{"formula": "Mn7C3", "sg": "Pnma, No. 62", "xc": "r2SCAN", "magnetic moment [μ_B/atom]": 0.00}
{"formula": "TiHfP", "sg": "P-62m, No. 189", "xc": "r2SCAN", "modulus of rigidity [GPa]": 104, "Young's modulus (Y) [GPa]": 260, "Poisson's ratio σ": 0.24, "density ρ [g/cm^3]": 8.91, "bulk modulus (K) [GPa]": 169, "elastic anisotropy index Aᵁ": 0.10}
{"formula": "Y2Pd4AlSn", "sg": "P-3m1", "case": "119Sn Mössbauer spectrum", "xc": "r2SCAN", "δ(Sn) relative to CaSnO3 or SnO2 [mm/s]": 1.61, "Sn quadrupole splitting [mm/s]": -1.16, "Vzz(Sn) [×10²¹ V/m²]": 14.0, "EFG asymmetry parameter η at the Sn site": 0.00}
{"formula": "Mo4EuK5O16", "sg": "P2/m, No. 10", "xc": "r2SCAN", "effective valence band density of states (300 K) [cm^-3]": 3.8e+20, "energy separation to the next valence band of the same spin [eV]": 0.03, "energy offset to the valence-band maximum of the other spin channel [eV]": 0.14}